Simulation summary

Ni₃Si₄ (C2/m, no. 12) / r2SCAN / lattice constant a: 10.78 Å / lattice constant b: 3.612 Å / lattice constant c: 4.633 Å / density: 5.482 g/cm³ / mean distance to the nearest neighbour: 2.304 Å / β of the conventional cell: 104.3 °
Al₂TeS₄ (C2/m, no. 12) / LDA / theoretical band gap: 1.5 eV
NbPd₃Zn₂ (P4/mmm, no. 123) / PBEsol / formation energy: -0.5 eV/atom
V₂Si (I4/mcm, no. 140) / rSCAN / density of states within about 0.2 eV of the Fermi level: 1.033 states/eV per atom